First-principles data

Calculations on the reaction HBr* → Br* + H* on Mo(110) with rev-vdW-DF2 (remark: this method missed its lab check; the saddle is mainly another motion than the bond's breaking) yield a barrier height from the adsorbed reactant to the transition state of 0.08 eV and a transition-state energy referenced to the vapor-phase reactant of -0.44 eV.
Calculations on CH$_{3}$C(ads) → CH$_{3}$(ads) + C(ads) on Ru(10-11) with rev-vdW-DF2 (remark: this method missed its lab check) yield a barrier height from the adsorbed reactant to the transition state of 1.30 eV.
With r2SCAN+rVV10//rev-vdW-DF2, we obtain for the reaction Rh(acac)(CO)2* → Rh(acac)(CO)* + CO* on Rh(111) precovered with 10.2 O per nm² (1.57 nm² cell, acac: acetylacetonate) (remark: the same calculation in rev-vdW-DF2 missed its lab check on clean surfaces' barriers; DFT didn't follow the whole path; the slab's lower magnetic state isn't used) a barrier height from the adsorbed reactant to the transition state of 0.17 eV.